Simulation summary

Calculations on B1-phase GaN with Mg occupying 25% and Ge occupying 25% of cation sites (fully relaxed Ga₂₄Mg₁₂Ge₁₂N₄₈ supercell, one special quasi-random structure) with PBEsol (remark: the same calculation in r2SCAN+rVV10 missed its lab check) yield a total energy relative to the wurtzite structure of 510.8 meV per formula unit.

Calculations on an Al atom (in C3H7AlO; bonded to O, and to 3 O of the surface) of the adsorbed product of the step O-H* + O-AlMe(OiPr)* → (O)2Al(OiPr)* + CH4 (earlier: AlMe2(OiPr) monomer binds at O-H and loses Me as CH4) on a-InGaZnO₄ (6.9 OH/nm²) (areal coverage of 0.86 per square nanometer) with r2SCAN ΔSCF on r2SCAN+rVV10 geometries (remark: its lab check passed, but had no case like this; one small patch, and a learned potential made the glass; the surface is metastable, as it has a lower form; its calibration, in a metal, may not carry over; the product may have lower forms) yield a binding energy Eb of the aluminum 2p3/2 level with respect to the vacuum level of the surface without adsorbates (calibrated to one measured line) of 78.99 eV.

Calculations on the reaction Rh(EtCp)(cod)* → Rh(cyclo[C(CHCH3)CHCHCHCH])(cod)* + H* on Rh(211) precovered with 7.9 O per nm² (1.78 nm² cell, cod: 1,5-cyclooctadiene) with optB88-vdW//rev-vdW-DF2 (remark: the same calculation in rev-vdW-DF2 missed its lab check on clean surfaces' barriers; the barrier may be too high, as the path starts above the reactants' lowest state; the surface itself rearranges; the layer rearranges into a higher form than its reference, and a lower one may exist; it binds differently on the clean surface) yield a transition-state energy relative to that on the clean surface, both referenced to the gas phase of 2.27 eV.

With r2SCAN molecular dynamics, we obtain for the recoil ejection of O from the surface of initially bare Al(110), then modified (added O: 13.3 per nm²) (kick along the outward normal to the O atom, which has 2 O-Al bonds to the surface and is outermost, 0.90 nm² cell at 0 K, one trajectory after a recoil of 10.72 eV) a restoring force F acting on the recoiling O atom at 4.86 fs of 5.55 eV/Å, a restoring force F acting on the recoiling O atom at 10.49 fs of 6.58 eV/Å, a restoring force F acting on the recoiling O atom at 16.59 fs of 5.42 eV/Å, a restoring force F acting on the recoiling O atom at 26.66 fs of 1.29 eV/Å, a restoring force F acting on the recoiling O atom at 39.33 fs of 1.00 eV/Å and a restoring force F acting on the recoiling O atom at 54.89 fs of 0.41 eV/Å.